DFT (r2SCAN) run on β-NaFeO2-type magnesium silicon nitride finished: LTC in the direction of easiest heat flow at 300 K from the phonon Boltzmann equation at the r2SCAN level = 60.92 W/(m K)
G0W0@r²SCAN run on Nb3Rh (space group Pm-3n) finished: G0W0 quasiparticle lifetime of electrons 2 eV above the Fermi level = 5.2 fs, G0W0 electron inelastic scattering length at 2 eV = 2.0 nm, G0W0 electron inelastic scattering length at 5 eV = 0.6 nm, hot-hole lifetime at 2 eV (G0W0) = 5.3 fs, G0W0 hole inelastic mean free path at 2 eV = 1.35 nm
r²SCAN+rVV10 run on YCu2ScTe4 (space group P3m1, #156) finished: heat of formation = -0.96 eV atom⁻¹
r²SCAN+rVV10 run on Pt2Mo-type MoNi2 (space group Immm, #71) finished: ωp (E ∥ a) = 7.01 eV, ħω_p,b = 4.81 eV, c-axis plasma frequency = 4.09 eV, maximum plasma frequency over all directions = 7.01 eV
r²SCAN+rVV10 with independent particles and HSE06's gap, at long wavelengths run on AgMg2AlTe4 (space group I-42m, #121) finished: IPA birefringence Δn(0) in the static limit = 0.035, long-wavelength refractive index (IPA) = 2.47
DFT (r2SCAN) run on Mg3TeSe2(310) surface (space group Cmc2_1, #36) finished: surface energy σ = 0.44 J m⁻²
hybrid DFT (HSE06) run on Zn4BeS5 (space group I-4, #82) finished: theoretical smallest direct band-gap energy Eg,dir = 3.80 eV, volumetric mass density = 3.83 g/cm³, formation energy ΔEcp relative to the most competing phases = 12 meV atom⁻¹
r²SCAN+rVV10 run on Sc3Pt2 (space group I4/mmm, #139) finished: shear modulus = 46 GPa, E = 121 GPa
r²SCAN+rVV10 run on K2AgNbS4 (space group Fddd, #70) finished: total magnetic moment per atom = 0.00 μB per atom
the Bethe-Salpeter equation (on r²SCAN's bands) run on tristrontium aluminate (space group I4/mmm, #139) finished: Bethe-Salpeter binding energy Eb of the first singlet exciton = 0.824 eV, ΔEST = 22.4 meV, energy difference ΔE between the first non-dark singlet state and the lowest singlet state = 675 meV
DFT (r2SCAN) run on NbMo4 (space group C2/m), (11-1) surface finished: surface energy σ = 3.24 J m⁻²
r²SCAN, at 300 K with vibrations run on Sc3ZrB8 (space group P6/mmm, #191) finished: V(300 K) from r2SCAN with phonon contributions = 10.23 Å3/atom